compound; symmetry; case; observed; method; remark; result
RuPdNi₂Ge₄; Pm; -; -; PBE; -; electronic density of states near the Fermi level (within about 0.2 eV) 0.348 states/eV per atom
rammelsbergite (nickel diarsenide); Pnnm; +2.4% biaxial strain in the (001) plane; -; PBEsol; -; "electronic density of states near the Fermi level (within about 0.2 eV) 0.422 states/eV per atom; E_strained − E_unstrained 11.08 meV per atom; mean in-plane stress σ∥ (positive = tensile) 4.431 GPa"
CaPdOS; Pmmm; -; -; PBE; -; "electronic density of states near the Fermi level (within about 0.2 eV) 0.641 states/eV per atom; average Fermi velocity 2.862 10⁵ m/s"
Sc2AgTiN4; P-6m2; -1.5% biaxial strain in the (0001) plane, other dimensions held; -; PBEsol; -; "electronic density of states near the Fermi level (within about 0.2 eV) 0.173 states/eV per atom; E_strained − E_unstrained 8.396 meV per atom; mean in-plane stress σ∥ (positive = tensile) -6.799 GPa"
YRu2P2; I4/mmm; -2% uniaxial strain along [001]; -; LDA (VWN); -; electronic density of states near the Fermi level (within about 0.2 eV) 0.371 states/eV per atom
Au2GaAl3; Pmmm; -; -; PBEsol; doubtful: it relaxed to a cell whose proportions differ from the given one's by over 8%; electronic density of states near the Fermi level (within about 0.2 eV) 0.343 states/eV per atom
HfW; Cmmm; -; -; PBEsol; -; "electronic density of states near the Fermi level (within about 0.2 eV) 1.149 states/eV per atom; average Fermi velocity 5.207 10⁵ m/s"
TiHf; R-3m; -; -; PBEsol; -; "electronic density of states near the Fermi level (within about 0.2 eV) 1.620 states/eV per atom; average Fermi velocity 3.782 10⁵ m/s; ΔE (vs. Pmm2 phase) 107.8 meV per atom"
HfTe₂ (hafnium ditelluride); P-3m1; -; -; optB88-vdW; -; "electronic density of states near the Fermi level (within about 0.2 eV) 0.195 states/eV per atom; average Fermi velocity 3.745 10⁵ m/s; Voigt–Reuss–Hill shear modulus 18.20 GPa; Hill-averaged Young's modulus 44.40 GPa; C11 76.46 GPa; C12 15.87 GPa"
Co₃NiGeSi₃; R3; -2% biaxial strain in the (0001) plane; -; PBEsol; -; "electronic density of states near the Fermi level (within about 0.2 eV) 0.400 states/eV per atom; mean in-plane stress σ∥ (positive = tensile) -8.431 GPa"
Co₂PdNiGe₄; Pm; +1.5% biaxial strain in the (001) plane, other dimensions held; -; PBE; -; "electronic density of states near the Fermi level (within about 0.2 eV) 0.460 states/eV per atom; E_strained − E_unstrained 6.261 meV per atom; mean in-plane stress σ∥ (positive = tensile) 4.559 GPa"
In₄C₂Ge; R3m; at 4 GPa; -; LDA; doubtful: the average over energy may be far from the value at the Fermi level itself, and can even change the other way; electronic density of states near the Fermi level (within about 0.2 eV) 0.327 states/eV per atom
Zr2Si3C3Sn2; P3m1; on the lattice of Ge2Si3C3Sn2; -; PW91; -; electronic density of states near the Fermi level (within about 0.2 eV) 0.489 states/eV per atom
Cu₂MgSiSe₄; P-3m1; -; -; PBE; -; electronic density of states near the Fermi level (within about 0.2 eV) 0.467 states/eV per atom
BiTe (bismuth monotelluride); Fm-3m; -; -; PBE; doubtful; "electronic density of states near the Fermi level (within about 0.2 eV) 0.820 states/eV per atom; average Fermi velocity 11.63 10⁵ m/s"
ReRh; P4/mmm; +2% uniaxial strain along [110], other dimensions held; -; LDA; -; "electronic density of states near the Fermi level (within about 0.2 eV) 1.016 states/eV per atom; average Fermi velocity 4.838 10⁵ m/s"
TiWNbC2; R3m; -; -; SCAN; -; electronic density of states near the Fermi level (within about 0.2 eV) 0.349 states/eV per atom
V2N; R-3m; on the lattice of Mo2N; -; LAK; -; "electronic density of states near the Fermi level (within about 0.2 eV) 0.933 states/eV per atom; average Fermi velocity 2.616 10⁵ m/s"
L12 Ni₃Mn; Pm-3m; -; ordered moment = 3.18 μB (for Mn, ordered alloy, average Mn moment); PBE; -; "electronic density of states near the Fermi level (within about 0.2 eV) 1.007 states/eV per atom; spin polarization around the Fermi energy 8.05 %; maximum spin magnetic moment on a single atom 3.039 μ_B"
ZrSnSe₃Te; -; nanosheet, on the lattice of ZrTiSe3Te; -; PBE; -; electronic density of states near the Fermi level (within about 0.2 eV) 0.202 states/eV per atom
BaPbNiO₃; Imm2; at 2.5 GPa; -; PBE; doubtful; electronic density of states near the Fermi level (within about 0.2 eV) 0.553 states/eV per atom
LuIr₂Si₂; I4/mmm; on the lattice of LaIr2Si2; -; SCAN; -; electronic density of states near the Fermi level (within about 0.2 eV) 0.266 states/eV per atom
SnGe₃; R3m; -0.5% biaxial strain in the (0001) plane; -; LAK; doubtful: the k-mesh, or the interpolation on it, may be too coarse; electronic density of states near the Fermi level (within about 0.2 eV) 0.017 states/eV per atom
B2 NiGa; Pm-3m; -; -; revTPSS; -; "electronic density of states near the Fermi level (within about 0.2 eV) 0.419 states/eV per atom; average Fermi velocity 7.421 10⁵ m/s; Voigt–Reuss–Hill shear modulus 53.44 GPa; Hill-averaged Young's modulus 146.1 GPa; C11 206.6 GPa; C12 170.6 GPa"
HfTa2Nb2N5; I4mm; -; -; PBE; -; electronic density of states near the Fermi level (within about 0.2 eV) 0.360 states/eV per atom
In₄GaNSb₄; Cm; -; -; r2SCAN; -; electronic density of states near the Fermi level (within about 0.2 eV) 0.082 states/eV per atom
PtCu₂Al₃; Fmm2; at 1.5 GPa; -; optB88-vdW; -; electronic density of states near the Fermi level (within about 0.2 eV) 0.347 states/eV per atom
L12 Fe₃Ni; Pm-3m; -2.4% biaxial strain in the (111) plane; -; PBE; -; "electronic density of states near the Fermi level (within about 0.2 eV) 1.431 states/eV per atom; spin polarization around the Fermi energy 27.66 %; maximum spin magnetic moment on a single atom 1.666 μ_B"
ZrTi₃N₄; R-3m; +0.8% biaxial strain in the (0001) plane; -; PBE; -; electronic density of states near the Fermi level (within about 0.2 eV) 0.398 states/eV per atom
TaNbN2; P-6m2; -; -; PBE+rVV10L; -; "electronic density of states near the Fermi level (within about 0.2 eV) 0.192 states/eV per atom; average Fermi velocity 4.334 10⁵ m/s"
O3-lithium nickel oxide; -; at 5 GPa; -; PBE; -; "electronic density of states near the Fermi level (within about 0.2 eV) 0.610 states/eV per atom; average Fermi velocity 1.619 10⁵ m/s; spin polarization around the Fermi energy 99.99 %; maximum spin magnetic moment on a single atom 0.766 μ_B"
CoAgZn₂; P4/mmm; -1% biaxial strain in the (001) plane; -; PBEsol; doubtful; electronic density of states near the Fermi level (within about 0.2 eV) 0.561 states/eV per atom